compound	system	theory	remark	quadrupole coupling C_Q of ¹⁷O [MHz]
a-InGaZnO4	O atom (bonded to 2 In, 1 Ga and 1 Zn; 3.77 Å from the defect) at an O vacancy holding one H (charge +1; as H on metal; the missing O was bonded to 1 In, 1 Ga and 1 Zn; nearest metals In at 1.9 Å, Ga at 2.3 Å, Zn at 2.4 Å, In at 2.8 Å and In at 3.4 Å)	HSE06 on r2SCAN geometries	such values missed their lab check; a learned potential made the glass	-2.04